Simulation summary

We ran r2SCAN+rVV10 on tetragonal RhSbO4 (I4_1md) and found that its volume is 11 Å3/atom. We ran r2SCAN on monoclinic TaMo3S6 (Pm) and found that its volume is 17 Å3/atom. When a neutral zinc vacancy defect (VZn) in rhombohedral Pt5Cu3Zn2 (R-3m) (in the zinc-rich limit) is calculated with r2SCAN, the E_form is 2.5 eV. When monoclinic BaLaCuO4 (C2/m) is calculated with r2SCAN, the formation energy from the elements is -2.4 eV/atom.